PBEsol run on RuSn(110) [Pm-3m], film thickness 18.1 Å finished: surface energy = 1.17 J/m²
HSE06 run on MgHfAs2 [R-3m], (11-20) surface, 9.5 Å film (remark: doubtful: it includes the strain energy of another functional's geometry) finished: surface energy = 1.22 J/m²